## L10 FeNi (space group P4/mmm)
PBE results
average DOS within approximately ±0.2 eV of the Fermi level: 0.637 states/eV per atom
average vF: 4.648 10⁵ m/s
spin polarization around the Fermi energy: -49.19 %
maximum spin magnetic moment on a single atom: 2.816 μ_B
expt.: Fe0.5Ni0.5 (alloy, Fm-3m): ordered moment 2.6 μB (for Fe, neutron diffraction and magnetometry)